GGA-PBEsol predicts that Li₄H₄SeSO₁₀ (P1) has an atomic volume of 11 Å3/atom. MACE-MPA-0+D3(BJ) (machine-learned potential) gives the neutral point defect Al_As (next to 3 Al and 1 Ga) in GaAl₂PAs₂ (P3m1) (biaxially strained by +1.5% in the (0001) plane (ordered-cell indices), supercell of 24 atoms, chemical potentials of the pure elements) a defect formation energy of 2.3 eV. GGA-PBE gives the B2 NiMn (110) surface (film thickness 6.1 Å) a magnetization M of 2.1 μB/atom. revPBE+D3(BJ) predicts that the (11-20) surface of CuPt-ordered GaAlAs2 (R3m) (8.0 Å film) has a calculated smallest valence-to-conduction band gap at the same k-point of 1.542 eV.